Computed values

Crystal	Space group	Functional	Result
Fe₈NbW₃	P3m1, trigonal	r²SCAN	cell volume per atom 13.1 Å³ per atom
Ge₂Ni₈Sb	C2/m, monoclinic	r²SCAN	number of electrons in occupied 3d states per Ni atom 8.9; mean energy of the filled nickel 3d states measured from the Fermi level -1.90 eV; number of electrons in occupied 4s states per Ge atom 1.5; mean energy of the filled germanium 4s states measured from the Fermi level -9.92 eV; number of electrons in occupied 4p states per Ge atom 3.1; mean energy of the filled germanium 4p states measured from the Fermi level -4.63 eV
CoPt₄	I4/mmm, tetragonal	r²SCAN	total magnetic moment per atom 0.67 μB/atom
BaMnO₆Pu	P3̄1c, trigonal	r2SCAN+U	magnetic moment at the Mn site 2.60 μ_B; magnetic moment at the Pu site 2.18 μ_B
Nb₄Ta₂W	P1̄, triclinic	r²SCAN	stiffness matrix element C24 -0.1 GPa; stiffness matrix element C25 -12.6 GPa; stiffness matrix element C26 5.0 GPa; stiffness matrix element C34 2.0 GPa; stiffness matrix element C35 13.3 GPa; stiffness matrix element C36 -8.4 GPa
Y2RuGa2	C2/m	r²SCAN	bulk modulus B0 86 GPa
NbVSi2As2	P4mm	r²SCAN	principal EFG component Vzz at the Nb site -3.94 ×10²¹ V/m²; asymmetry parameter η of the Nb EFG tensor 0.00; modulus of the niobium nuclear quadrupole coupling e²Qq/h 30.5 MHz; highest NQR transition frequency for Nb 5.08 MHz; principal EFG component Vzz at the V site -4.55 ×10²¹ V/m²; asymmetry parameter η of the V EFG tensor 0.00
Bi₄La₈SnTe₃	R3̄m, rhombohedral	r2SCAN+rVV10	color coordinate L* 66; a* (CIELAB colour) 1; color parameter b* -1; CIELAB chroma C* 1
K4In2Si8O21	P21/c	r²SCAN	hole mass 2° off the a-axis 8.7 mₑ
Nb5Pd4Pt	P4/mmm	r²SCAN	hyperbolic window width 0.00 eV; mean ε2 over 800–2500 nm (interband only, no Drude term) 43
MgI2·8H2O	Cmce	r2SCAN+rVV10	shortest O–H bond length 0.97 Å; shortest Mg–O bond length 2.04 Å; shortest H–I bond length 2.52 Å
Mg₃O₇Ti₂	Cmc2₁, orthorhombic	HSE06	calculated lowest direct bandgap 4.56 eV; calculated Eg^SOC 4.55 eV